Simulation summary

According to r²SCAN+D3(BJ), a neutral Ag vacancy (V(Ag)) (site 2 of 2) in CsRbAg2HfSe4 (space group P2, #3) (relative to the pure elements, supercell of 36 atoms) (remark: doubtful: it includes the strain energy of another functional's geometry) has a defect formation enthalpy ΔH_f of 1.36 eV. According to HSE06, a neutral Pd-on-Ga antisite defect (Pd(Ga)) in TaPd9Ga2 (space group P4/mmm, #123) (relative to the pure elements, supercell of 48 atoms) (remark: doubtful: it includes the strain energy of another functional's geometry) has a defect formation enthalpy ΔH_f of 2.47 eV. According to r²SCAN+D3(BJ)-ATM, a neutral Ga vacancy (V(Ga)) (site 4 of 6) in Ga4AsSb3 (space group Cm, #8) (relative to the pure elements, supercell of 32 atoms) has a defect formation enthalpy ΔH_f of 2.52 eV. At the r²SCAN+D4 level, a neutral F interstitial in Al5P4As (space group Cm) (50-atom cell, from the pure elements) shows a defect formation enthalpy ΔH_f of -2.11 eV.